Computed values

Crystal, Symmetry, Theory, Result, measured
Ac2SiF2, "P-3m1, No. 164", r2SCAN+rVV10, ρ_calc 6.96 g/cm3; ΔE vs. competing phases 103 meV per atom; cohesive energy (E_coh) 5.51 eV atom⁻¹, -
Cd3S2BrCl, P213, r2SCAN+rVV10, ρ_calc 4.83 g/cm3; ΔE vs. competing phases 83 meV per atom; cohesive energy (E_coh) 2.73 eV atom⁻¹, -
Si2SeS3, C2/c, r²SCAN, ρ_calc 2.55 g/cm3; cohesive energy (E_coh) 4.11 eV atom⁻¹, -
AgBi2Te4, "C2/m, No. 12", r2SCAN+rVV10, ρ_calc 7.80 g/cm3; ΔE vs. competing phases 65 meV per atom; cohesive energy (E_coh) 2.75 eV atom⁻¹; density of states at the Fermi level 0.47 per eV per atom, -
Ba3AgAu, "Pnma, No. 62", r2SCAN+rVV10, ρ_calc 6.03 g/cm3; ΔE vs. competing phases 32 meV per atom; cohesive energy (E_coh) 3.11 eV atom⁻¹; density of states at the Fermi level 0.75 per eV per atom, -
orthorhombic Sc2W3O12, -, r2SCAN+rVV10, ρ_calc 4.56 g/cm3; ΔE vs. competing phases 37 meV per atom; cohesive energy (E_coh) 6.77 eV atom⁻¹, density 4.49 g/cm³
Cu5Si, "C2/m, No. 12", r²SCAN, ρ_calc 8.28 g/cm3; ΔE vs. competing phases 34 meV per atom; cohesive energy (E_coh) 4.06 eV atom⁻¹; density of states at the Fermi level 0.25 per eV per atom, "Cu5Si (γ, β-Mn type, P4132): density 7.94 g/cm³"
Mg2Ti3Se8, "P213, No. 198", r²SCAN, ρ_calc 4.43 g/cm3; ΔE vs. competing phases 58 meV per atom; cohesive energy (E_coh) 4.19 eV atom⁻¹, -
TiNb2B6, "P6/mmm, No. 191", r²SCAN, ρ_calc 6.12 g/cm3; ΔE vs. competing phases -2 meV per atom; cohesive energy (E_coh) 6.96 eV atom⁻¹; density of states at the Fermi level 0.24 per eV per atom, -
NaHf8Cu4Si8As4Te2Se2Cl, "P4/nmm, No. 129", r2SCAN+rVV10, ρ_calc 8.31 g/cm3; ΔE vs. competing phases 13 meV per atom; cohesive energy (E_coh) 5.30 eV atom⁻¹; density of states at the Fermi level 0.15 per eV per atom, -
RbPtTe, P213, r²SCAN, ρ_calc 7.24 g/cm3; ΔE vs. competing phases 143 meV per atom; cohesive energy (E_coh) 3.56 eV atom⁻¹; density of states at the Fermi level 0.21 per eV per atom, -
Sc2Pt6B, "Fm-3m, No. 225", r²SCAN, ρ_calc 15.42 g/cm3; cohesive energy (E_coh) 6.38 eV atom⁻¹; density of states at the Fermi level 0.901 per eV per atom, -
WGe, "P213, No. 198", r²SCAN, ρ_calc 13.87 g/cm3; ΔE vs. competing phases 166 meV per atom; cohesive energy (E_coh) 5.76 eV atom⁻¹; density of states at the Fermi level 0.56 per eV per atom, -
Mn3Bi, "Cmcm, No. 63", r²SCAN, ρ_calc 8.04 g/cm3; ΔE vs. competing phases 34 meV per atom; cohesive energy (E_coh) 2.98 eV atom⁻¹; density of states at the Fermi level 0.57 per eV per atom, -
NdMg2Ni9, "R-3m, No. 166", r²SCAN, ρ_calc 7.52 g/cm3; ΔE vs. competing phases 2 meV per atom; density of states at the Fermi level 0.67 per eV per atom, -
Ni3Al2Si2, R-3m, r²SCAN, ρ_calc 5.51 g/cm3; cohesive energy (E_coh) 4.85 eV atom⁻¹; density of states at the Fermi level 0.304 per eV per atom, -